We ran r2SCAN molecular dynamics on the recoil ejection of TiCl2 from the surface of TiN(100) after 2.8 per nm² N-to-3 Cl replacements on the bare surface (11.29 eV outward normal kick, whole TiCl$_2$ moiety with shared ligands, anchored by 3 Ti-N and 5 Cl-Ti bonds, Ti 2.69 Å below the highest atom, 0.71 nm² cell, 0 K, 1 trajectory) and found that its peak restoring force on the TiCl$_2$ group is 5.12 eV/Å, its TiCl$_2$ displacement along the outward normal at peak force is 0.570 Å, its angle of departure from the surface normal as the recoiling TiCl$_2$ comes clear is 62 deg, its translational kinetic energy of TiCl$_2$ parallel to the surface at the moment of escape is 1.62 eV, its rovibrational kinetic energy of TiCl$_2$ as it clears the surface is 1.04 eV and its total kinetic energy of the slab atoms at the moment the TiCl$_2$ comes clear is 1.15 eV.